Computed values

Ga5AlAs2Sb4 (space group Pmm2), neutral Cu_{i}, supercell size: 24 atoms, reference: pure elements by HSE06 (remark: doubtful: it includes the strain energy of another functional's geometry) → E_f 1.5 eV
ZB InP(110) surface, 10.4 Å thick layer by WC → VBM depth below vacuum 5.1 eV [experiment: ionisation energy 5.68 eV (single crystal, (110) face, photoelectric threshold)]
Ge2Sb4S3Te5 (space group Cm), Br_{S} (site 1 of 3), 1 out of 9 by r²SCAN (remark: doubtful: it includes the strain energy of another functional's geometry) → substitutional energy 0.2 eV
BiAlTe3(010) surface (space group P21/m), 16.6 Å thick layer by r²SCAN (remark: doubtful: it includes the strain energy of another functional's geometry) → surface energy σ 0.1 J m⁻²
GaSF (space group P3m1), sheet, thickness 1 layer by r2SCAN+D3(BJ) → average nearest-neighbor distance 1.916 Å, separation of the outermost nuclei along the surface normal 2.703 Å, unit cell dimension a 3.620 Å
Li4Ca3Si2N6 (space group C2/m), neutral Li_{Ca} (8-fold site), 30 atoms/cell by PBEsol (remark: doubtful) → total magnetic moment per cell 0.343 Bohr magnetons, largest atomic spin magnetic moment 0.026 Bohr magnetons
Pt2CuS4 (space group P-1), Te_{S} (next to 2 Cu and 2 Pt), 1 out of 24 by HSE12+SOC → calculated largest spacing between adjacent energy levels near the Fermi level 1.263 eV, calculated ε(lowest unoccupied) − ε(highest occupied) 1.263 eV
MgPb3Sn2Te6 (space group P-1), neutral Te vacancy (next to 2 Mg, 3 Pb and 1 Sn), 36-atom cell, from the pure elements by PET-OMat-S (machine-learned potential) → E_f 2.0 eV